Simulation summary

the reaction MoCp(CO)2(NO)* → Mo(cyclo[CCHCHCHCH])(CO)2(NO)* + H* on Mo(321) precovered with 10.8 O per nm² (1.67 nm² cell) was studied in optB88-vdW//rev-vdW-DF2 (remark: the same calculation in rev-vdW-DF2 missed its lab check on clean surfaces' barriers; the barrier may be too high, as the path starts above the reactants' lowest state), where its forward barrier E_a,fwd, referenced to the adsorbed reactant equals 1.98 eV, its E_TS − E(gas-phase reactant) equals -1.02 eV and its difference in gas-referenced transition-state energy between the covered and clean surfaces (covered − clean) equals 3.73 eV.

Within optB88-vdW//rev-vdW-DF2, the dissociation of adsorbed CH₃CH(CH₃)OH into adsorbed CH₃CH(CH₃)O and H on Cl-precovered Rh(111) (6.0 Cl atoms per nm²) (1.01 nm² cell) (remark: the same calculation in rev-vdW-DF2 missed its lab check on clean surfaces' barriers) is found to have a forward barrier E_a,fwd, referenced to the adsorbed reactant of 1.20 eV and a difference in gas-referenced transition-state energy between the covered and clean surfaces (covered − clean) of 0.24 eV.

the reaction Ir(EtCp)(cod)* → Ir(EtCp)* + cod* on Ir(111) precovered with 5.6 CO per nm² (1.61 nm² cell, cod: 1,5-cyclooctadiene) was studied in rev-vdW-DF2 (remark: this method missed its lab check on clean surfaces' barriers; the barrier may be too high, as the path starts above the reactants' lowest state; DFT didn't follow the whole path), where its forward barrier E_a,fwd, referenced to the adsorbed reactant equals 2.24 eV and its E_TS − E(gas-phase reactant) equals 0.82 eV.

Within r²SCAN+rVV10//rev-vdW-DF2, the reaction Ru(cymene)(tmm)* → Ru(tmm)* + cymene* on Ru(0001) precovered with 1.9 tmm per nm² (1.59 nm² cell, cymene: p-cymene, tmm: trimethylenemethane) (remark: the same calculation in rev-vdW-DF2 missed its lab check on clean surfaces' barriers; DFT didn't follow the whole path) is found to have a forward barrier E_a,fwd, referenced to the adsorbed reactant of 1.38 eV and an E_TS − E(gas-phase reactant) of 0.19 eV.

Within optB88-vdW//rev-vdW-DF2, the reaction RuCl4* → RuCl3* + Cl* on Al-terminated RuAl(100) precovered with 6.5 CH3 per nm² (1.07 nm² cell) (remark: the same calculation in rev-vdW-DF2 missed its lab check on clean surfaces' barriers; the layer rearranges into a higher form than its reference, and a lower one may exist) is found to have a forward barrier E_a,fwd, referenced to the adsorbed reactant of 0.28 eV, an E_TS − E(gas-phase reactant) of -2.45 eV and a difference in gas-referenced transition-state energy between the covered and clean surfaces (covered − clean) of 4.02 eV.

Within optB88-vdW//rev-vdW-DF2, the reaction HI* → H* + I* on Al/Ni-terminated NiAl(110) precovered with 7.5 I per nm² (0.94 nm² cell) (remark: the same calculation in rev-vdW-DF2 missed its lab check on clean surfaces' barriers; the barrier may be too high, as the path starts above the reactants' lowest state; the layer rearranges into a higher form than its reference, and a lower one may exist) is found to have a forward barrier E_a,fwd, referenced to the adsorbed reactant of 0.60 eV and an E_TS − E(gas-phase reactant) of 0.24 eV.

the reaction CH3CC* → CH2CC* + H* on Al/Cu-terminated θ-CuAl2(101) was studied in RPBE//rev-vdW-DF2, where its forward barrier E_a,fwd, referenced to the adsorbed reactant equals 1.29 eV.